formula  space group  system  theory  result
KCuCl2  C2/m, monoclinic  -  r2SCAN+rVV10  magnetic moment 0.00 μB per atom
CaBeF4  P21/c, monoclinic  -  DD-r2SCANH  DD-r2SCANH minimum direct gap minus fundamental gap 0.00 eV
TiFe6Ga6  Immm  -  r²SCAN  formation enthalpy -0.21 eV atom⁻¹
PbCuO2  Imma, orthorhombic  double counting: following, kelvin: 600  PBEsol+DMFT at 600 K, paramagnetic  largest PM-state long-lived site magnetic moment along one axis calculated with DMFT 0.8 μ_B; maximum instantaneous local moment along a single axis (DMFT) 0.93 μ_B
Cs2NiAs2  Cmcm, orthorhombic  -  r²SCAN  V/N 32.4 Å³/atom
LaGeBr  P-3m1, trigonal  -  vdW-DF-cx  density 5.57 g/cm³; formation energy ΔE_cp relative to the most competing phases 60 meV/atom; DOS at the Fermi level 0.39 per eV per atom
NaMgSb  P63mc, hexagonal  -  HSE06  theoretical band gap 1.34 eV
SrLaTiO4  I4mm, tetragonal  double counting: following, kelvin: 600  PBEsol+DMFT at 600 K, paramagnetic  DMFT bandgap E_g in the PM phase 0.0 eV; DMFT mass enhancement 1/Z 2.3; electronic specific heat coefficient γ per formula unit from dynamical mean-field theory 24.6 mJ/(mol K²); largest PM-state long-lived site magnetic moment along one axis calculated with DMFT 0.6 μ_B; maximum instantaneous local moment along a single axis (DMFT) 1.33 μ_B
CoScTe  F-43m, cubic  -  r2SCAN+rVV10  bulk elastic modulus 125 GPa
VMoPd6  P63/mmc, hexagonal  -  r²SCAN  V/N 14.8 Å³/atom
LiMnScSe3  P6322, hexagonal  -  r2SCAN+rVV10  V/N 19.8 Å³/atom
KAs2Te  C2/m, monoclinic  -  HSE06  theoretical minimum direct band gap 1.56 eV; theoretical E_gap with SO coupling 1.45 eV
La2ThO4Cl2  I4/mmm, tetragonal  -  r²SCAN  formation enthalpy -3.73 eV atom⁻¹
Pb3PdO4  I4mm, tetragonal  -  HSE06+D3  V/N 18.3 Å³/atom
BaLaAuTe3  Cmcm  -  r2SCAN+rVV10  density 7.06 g/cm³; formation energy ΔE_cp relative to the most competing phases -3 meV/atom; cohesive energy 4.49 eV atom⁻¹
ZrCuSiAs-type LaMnAsO  P4/nmm  transition: Néel  r2SCAN fit to orders  Weiss constant from a fit to ordered spin states -2466 K; width of the magnon spectrum from mapping the energies of magnetic orders onto a spin model 158 meV; magnon velocity v_m by energy-mapping analysis 28.1 km s⁻¹
Y2SnSe5  C2/c, monoclinic  -  r2SCAN+rVV10  V/N 24.8 Å³/atom
K3MgNi2F9  P4/mmm, tetragonal  -  r2SCAN+U  magnetic moment 0.00 μB per atom
Cu2CoGeS4  I-42m  -  HSE06  theoretical band gap 1.89 eV
TiTa2O6  C2/m, monoclinic  -  r2SCAN+U  V/N 11.5 Å³/atom
HfNBr  Pmmn  -  vdW-DF3-opt2  formation enthalpy -1.76 eV atom⁻¹
Th2N2S  P-3m1, trigonal  -  r²SCAN  V/N 19.4 Å³/atom
WNiSi  Cmcm, orthorhombic  nonmagnetic calculation  r²SCAN  bulk elastic modulus 289 GPa
Bi2SiO4Cl2  C2/c, monoclinic  (100)-oriented surface  r2SCAN+rVV10  IP 7.90 eV